Calculated properties

formula; symmetry; case; theory; remark; result
cubic SrVO3; -; -; r²SCAN; doubtful: the average over energy may be far from the value at the Fermi level itself, and can even change the other way; "DOS within ~0.2 eV of E_F 0.281 states/eV per atom; spin polarization ratio near the Fermi energy 87.57 %"
LaPdCu4; R3m, no. 160; pressure: 3 GPa; RPBE; -; DOS within ~0.2 eV of E_F 0.493 states/eV per atom
In2Al2AsSb3; Imm2, no. 44; pressure: 0.5 GPa; GGA-PBEsol; -; DOS within ~0.2 eV of E_F 0.497 states/eV per atom
MnFePt3Ni3; P-4m2, no. 115; +3% biaxial strain in (001), no Poisson relaxation; GGA-PBE; -; "DOS within ~0.2 eV of E_F 0.658 states/eV per atom; spin polarization ratio near the Fermi energy -33.99 %; maximum local spin moment 3.773 μB; strain energy 29.01 meV per atom; average in-plane normal stress (+ tensile, − compressive) 10.98 GPa"
TcN; Pm-3m, no. 221; -; LAK; -; DOS within ~0.2 eV of E_F 0.651 states/eV per atom
TiPd; R-3m, no. 166; -; SCAN; doubtful; DOS within ~0.2 eV of E_F 1.173 states/eV per atom
Ag2CuGe; P3m1, no. 156; pressure: 5 GPa; r²SCAN; doubtful: the k-mesh, or the interpolation on it, may be too coarse; "DOS within ~0.2 eV of E_F 0.306 states/eV per atom; average Fermi velocity 9.430 10⁵ m/s"
Fe5CoNi4; P2/m, no. 10; under biaxial strain of +0.5% in the (001) plane; GGA-PBEsol; -; "DOS within ~0.2 eV of E_F 0.793 states/eV per atom; spin polarization ratio near the Fermi energy -33.53 %; maximum local spin moment 2.533 μB; strain energy 0.799 meV per atom; average in-plane normal stress (+ tensile, − compressive) 2.195 GPa"